Calculated properties

Calculations on barium hexafluorosilicate (#166) (uniaxial strain ε = +3% along [0001]) with LDA yield a lowest optical-branch frequency at the BZ center (negative for an imaginary mode) of -39.56 cm⁻¹.

Calculations on AgIn2BiS2 (I-4m2) with PBEsol+D3(BJ) (remark: doubtful: it includes the strain energy of another functional's geometry) yield a formation energy from the elements of -0.16 eV/atom.

With MACE-MPA-0 (machine-learned potential), we obtain for Zr3IrCu2Zn3 (#189) a formation energy from the elements of -0.35 eV/atom.

Experimentally, unstrained SiC (2H, P63mc) has a band gap of 3.2 eV. With GW (G₀W₀@HSE06), we obtain for wurtzite silicon carbide (uniaxial strain ε = +1.2% along [1-100]) a theoretical energy band gap of 3.51 eV.

With SevenNet-0 (machine-learned potential), we obtain for AlBiO3 (#12) a lowest optical-branch frequency at the BZ center (negative for an imaginary mode) of 66.06 cm⁻¹.

Measurements on KN3 (I4/mcm) find a formation enthalpy of -0.33 kcal/mol. With PBEsol, we obtain for potassium azide (#123) a formation energy from the elements of -0.22 eV/atom.

With r2SCAN, we obtain for Ag4Al (#71) a cell volume per atom of 16.8 Å³/atom.

With SevenNet-l3i5 (machine-learned potential), we obtain for Y4C3 (I-43d) a formation energy from the elements of -0.28 eV/atom.

Calculations on ZrSn2Se4Te2 (#156) with LDA (remark: doubtful: it includes the strain energy of another functional's geometry) yield a formation energy from the elements of -0.53 eV/atom.

With SG4, we obtain for CdHgZn2Te4 (#111) a cell volume per atom of 31.0 Å³/atom.

With r2SCAN, we obtain for magnesium indium selenide (#121) a lowest optical-branch frequency at the BZ center (negative for an imaginary mode) of 65.60 cm⁻¹, a κl,avg (300 K) of 5.875 W m-1 K-1, a lattice contribution to the thermal conductivity normal to the c axis at 300 K of 6.458 W m-1 K-1, a c-axis phonon thermal conductivity κph at T = 300 K of 4.708 W m-1 K-1 and a direction-averaged lattice contribution to the thermal conductivity at 300 K with every element isotopically pure of 5.986 W m-1 K-1.

With PET-OMat-S (machine-learned potential), we obtain for Ag2CdGeS4 (I-42m) (+1% uniaxial strain along [100]) a cell volume per atom of 23.6 Å³/atom.

Calculations on Ga2PBi (#122) with PBEsol yield a cell volume per atom of 25.1 Å³/atom.

With SevenNet-0 (machine-learned potential), we obtain for HfAu4Ag (#12) an incompressibility of 121 GPa.

With r2SCAN+SOC, we obtain for ZrNi5 (#65) (uniaxial strain ε = -0.8% along [010]) an average DOS within approximately ±0.2 eV of the Fermi level of 0.971 states/eV per atom, an E(ε) − E(0) of 0.247 meV per atom and a uniaxial stress (+ tensile, − compressive) of -0.962 GPa.

Calculations on Mg4SeTe3 (R3m) (-2.4% biaxial strain in the (0001) plane, other dimensions held) with GW (G₀W₀@r2SCAN) yield a theoretical energy band gap of 3.57 eV.

Calculations on CuPtF6 (#148) (uniaxial strain ε = -1% along [0001]) with HSE06 yield a total magnetic moment per atom of 0.12 μB per atom.

Calculations on Mg3Cu3In (#166) (lattice fixed to that of Mg3Rh3In) with HSE06 (remark: doubtful) yield an average DOS within approximately ±0.2 eV of the Fermi level of 0.304 states/eV per atom.

With vdW-DF3-opt1, we obtain for NiAuTe (F-43m) a theoretical energy band gap of 0.00 eV.

With GFN1-xTB (tight binding), we obtain for Bi3AlSe6 (#160) a C44 of 9.06 GPa and an isotropic Poisson ratio (VRH) of 0.384.

With PBEsol, we obtain for BeCu2SiS4 (#121) a cell volume per atom of 16.3 Å³/atom.

Calculations on copper germanide (#139) with PBEsol yield a phonon resistivity ρph perpendicular to c at T = 300 K of 6.456 uOhm cm, a c-axis electron-phonon resistivity at 300 K of 9.697 uOhm cm, an electron-phonon coupling constant λ of 0.283 and a mean free path of electrons at 300 K of 13.59 nm.

With PBEsol, we obtain for RuCu2Al3 (#123) an electrical resistivity at 300 K of 7.6 uOhm cm.

With PBEsol, we obtain for PbCdSe2 (R-3m) (remark: doubtful: the gap is so narrow that the bands may be inverted) an effective mass of electrons of 0.19 m0.

Calculations on SnIn4S7 (P-3m1) (on the lattice of SnIn4Se7) with rVV10 yield a theoretical energy band gap of 0.16 eV.

Calculations on Zr3Mo (#71) with HSE06 (remark: without LO-TO splitting) yield a maximum zone-center phonon frequency (no LO-TO splitting) of 207 cm⁻¹.

Calculations on NiAlGa (#38) with HSE12s (remark: doubtful: the k-mesh, or the interpolation on it, may be too coarse) yield an average DOS within approximately ±0.2 eV of the Fermi level of 0.311 states/eV per atom.

With PET-MAD-S 1.6 (machine-learned potential), we obtain for HfMoN (#129) a C44 of 144.6 GPa, an isotropic Poisson ratio (VRH) of 0.230, a polycrystalline P-wave velocity of 6.034 km s⁻¹, a transverse sound velocity vt of the polycrystalline aggregate of 3.571 km s⁻¹ and a ΘD (elastic) of 499.0 K.

Calculations on CsGaC2S6 (R-3) with TASK yield a theoretical Eg (direct) of 1.437 eV.

With PBEsol, we obtain for MgTiCuZn (#216) ((110) biaxial strain, ε = +3%) (remark: without LO-TO splitting) a maximum zone-center phonon frequency (no LO-TO splitting) of 291 cm⁻¹.

With MACE-MPA-0+D3(BJ) (machine-learned potential), we obtain for CaBiAsO6 (#149) ((11-20) biaxial strain, ε = +1%) a cell volume per atom of 13.4 Å³/atom.

With r2SCAN, we obtain for Sr4Sb2O (#107) ((001) biaxial strain, ε = +2.4%) an a of 5.094 Å, a c lattice constant of 17.07 Å, a mass per unit volume of 4.574 g/cm³, a mean distance to the closest neighbouring atom of 2.861 Å, a min. Sr–1NN distance of 2.547 Å and a longest center-to-vertex distance in the Sr coordination polyhedron of 3.822 Å.